With DFT (PBEsol), we obtain for Fe2Ni3 in R-3m (-0.75% biaxial strain in the (0001) plane) a magnetic moment of 1.3 μB per atom. As measured, unstrained Fe0.4Ni0.6 (alloy, Fm-3m) has a saturation moment per atom of 1.45 μB.
Calculations on ZrGa2-type TiAl₂ (-1% uniaxial strain along [010]) with DFT (PBEsol) yield a density of states within about 0.2 eV of the Fermi level of 0.449 states/eV per atom.
With DFT-LDA, we obtain for tetragonal MoAl₂ in No. 123 a density of states within about 0.2 eV of the Fermi level of 0.507 states/eV per atom and a mean Fermi velocity of 4.190 10⁵ m/s.
Calculations on orthorhombic YMn₂GeC in No. 63 (spins ferromagnetic) with DFT (PBEsol) yield a magnetic moment of 0.5 μB per atom.